Li3NbAs2Cl2 (space group Fmm2, no. 42), at 3 GPa; revPBE (remark: doubtful); density of states within about 0.2 eV of the Fermi energy 0.361 states/eV per atom
CdZnS2 (space group P3m1); PET-OMAD-S+D3(BJ) (machine-learned potential); lowest optical phonon frequency at Γ (imaginary shown as negative) 49.53 cm⁻¹
WMo2 (space group P-3m1, no. 164); DFT-PBE; average volume per atom 16 Å3/atom
Ga5AlAs5Bi (space group P3m1, no. 156); HSE03; calculated band gap Eg 0.0 eV
Hf2WMoN4 (space group C2/m, no. 12), +2.4% uniaxial strain along [010]; DFT-r2SCAN; cell parameter a 12.61 Å; cell parameter along the b axis 3.012 Å; lattice parameter c 5.061 Å; volumetric mass density 13.07 g/cm^3; average nearest-neighbour interatomic distance 2.223 Å; smallest first-neighbour distance of nitrogen 2.212 Å
InAlAsSb (space group Pmm2), on the lattice of InAlPSb; PET-OMat-S (machine-learned potential); lowest optical phonon frequency at Γ (imaginary shown as negative) 49.86 cm⁻¹
Mo2S3Te, freestanding sheet; DFT-PBE; average nearest-neighbour interatomic distance 2.462 Å; geometric thickness (center to center of the outermost atoms) 3.496 Å; cell parameter a 3.272 Å; cell parameter along the b axis 5.630 Å; mean distance d_avg of the 6 nearest atoms from the Mo site 2.494 Å
NbWS4, freestanding sheet, -2% uniaxial strain in its plane, at right angles to a shortest lattice vector; DFT-PBEsol; cell parameter a 3.250 Å; cell parameter along the b axis 5.499 Å; average nearest-neighbour interatomic distance 2.405 Å; geometric thickness (center to center of the outermost atoms) 3.150 Å; smallest first-neighbour distance of niobium 2.437 Å; longest Nb–neighbour distance in the first coordination sphere 2.444 Å